Hf4AuGeN2 in P-6m2 / r2SCAN meta-GGA / states at the Fermi level: 0.33 per eV per atom
LaAu4Sn6 in I-42m / r2SCAN meta-GGA / states at the Fermi level: 0.48 per eV per atom
Sr2CaPd2 in Immm / r2SCAN meta-GGA / states at the Fermi level: 0.44 per eV per atom
Eu2ScMoO6 in P2_1/c / r2SCAN+U / states at the Fermi level: 0.96 per eV per atom
Sc2Au2Ga in P4/mbm / r2SCAN meta-GGA / states at the Fermi level: 0.56 per eV per atom
Mg2MnPt3 in Cmmm / r2SCAN meta-GGA / states at the Fermi level: 0.22 per eV per atom
Y3CoSi2 in Pnma / r2SCAN meta-GGA / states at the Fermi level: 0.50 per eV per atom
Y2PdS in Cmcm / r2SCAN meta-GGA / states at the Fermi level: 0.48 per eV per atom
Ca2Cu6Ge5 in I4/mmm / r2SCAN meta-GGA / states at the Fermi level: 0.32 per eV per atom
ZnTi4N2S in P-6m2 / r2SCAN meta-GGA / states at the Fermi level: 0.48 per eV per atom
CrNiPt14 in P4/mmm / r2SCAN meta-GGA / states at the Fermi level: 1.35 per eV per atom
Mg2IrZn6 in P42/mnm / r2SCAN meta-GGA / states at the Fermi level: 0.25 per eV per atom